{"compound": "iridium monosilicide", "space_group": "Pnma", "system": "vacancy-assisted Os migration, on Ir's site, paired with a vacancy of Ir, axes b < a < c", "method": "RPBE on r²SCAN geometries", "remark": "not checked against measurements; an upper bound; activation energies built on it missed their lab check", "migration barrier E_m (∥ [010]) [eV]": 2.76, "upper limit on the migration energy for diffusion in all three dimensions [eV]": 2.86, "highest saddle-point energy for solute jumps, relative to the most stable solute–vacancy pair [eV]": 2.76}
{"compound": "NbN", "space_group": "P-6m2", "system": "Ag migration by the vacancy mechanism, on N's site, paired with a vacancy of N", "method": "optB86b-vdW on r²SCAN geometries", "remark": "not checked against measurements; an upper bound; activation energies built on it missed their lab check", "E_m in the (001) plane [eV]": 2.89, "upper limit on the migration energy for diffusion in all three dimensions [eV]": 4.31, "highest saddle-point energy for solute jumps, relative to the most stable solute–vacancy pair [eV]": 1.20}